{"formula": "RhO(OH)", "sg": "Pmn21", "xc": "r2SCAN meta-GGA", "strongest infrared line [cm⁻¹]": 1753, "strength of the strongest infrared line [km/mol per formula unit]": 3471, "strength per volume of all the infrared lines [km/mol per Å³]": 202.14, "highest vibration at Γ, without the longitudinal shift [cm⁻¹]": 1753}
{"formula": "SrS·2H₂O", "sg": "P4mm", "xc": "r²SCAN+rVV10", "strongest infrared line [cm⁻¹]": 3047, "strength of the strongest infrared line [km/mol per formula unit]": 5980, "strength per volume of all the infrared lines [km/mol per Å³]": 128.92, "share of the strongest infrared line in the strength of all [%]": 52, "highest vibration at Γ, without the longitudinal shift [cm⁻¹]": 3238}